Calculated properties

crystal  symmetry  system  theory  formation energy [eV per atom]
CdAl3Sb5  No. 194  -  r2SCAN+rVV10  0.08
In2Ta2O5  No. 63  -  r2SCAN  -2.37
AuIrO4  No. 2  -  r2SCAN  -0.43
Ti3N2  C2/m  no spin  r2SCAN  -1.64
Ba2LaTi3H3O6  No. 164  -  r2SCAN  -2.43
YRhZnSi  No. 33  -  r2SCAN  -0.80
La2NiTcO6  No. 14  -  r2SCAN  -2.67
UNb3  R-3m  -  r2SCAN  0.07
Zn7FeGaO10  No. 160  -  r2SCAN+U  -1.74
La3Au5Si2  No. 187  -  r2SCAN  -0.83
Cs23Ti12O35  No. 1  -  HSE06  -2.45
Ru2WO6  No. 141  -  r2SCAN  -1.34
VCuSi  No. 14  -  r2SCAN  -0.34
YCu5O4  No. 15  -  r2SCAN  -1.32
Ni2Pd11InTe4  No. 123  -  PBEsol  -0.30
La8Fe4Ti4SiAs3N12  No. 6  -  r2SCAN  -1.45
SnN2O6  No. 11  -  r2SCAN+rVV10  -0.59
HfMn2C2  No. 166  -  r2SCAN  -0.32
Mg2(SO4)S  No. 2  -  r2SCAN+rVV10  -2.01
YMoO3  No. 161  -  r2SCAN+U  -2.93
CuPtS2  No. 47  -  r2SCAN+rVV10  -0.32
Zr2VSi  No. 85  -  r2SCAN  -0.57
Ga2SeO5  Immm  -  r2SCAN+rVV10  -1.34
CoGaSn2Sb3  No. 2  -  r2SCAN+rVV10  0.02
Sc4ZrN2  No. 11  -  r2SCAN  -1.24
Sn4Ge  No. 74  -  r2SCAN  0.04
Ta2VO7  No. 62  -  r2SCAN+U+rVV10  -2.92
La3V4O12  No. 6  -  r2SCAN  -3.17
VPd6Ga  No. 123  -  r2SCAN  -0.39
Al2HfSe5  No. 11  -  r2SCAN+rVV10  -1.18
BiScSnO5  Pbam  -  r2SCAN+rVV10  -2.34
Ca2PdTe  No. 63  -  r2SCAN  -1.19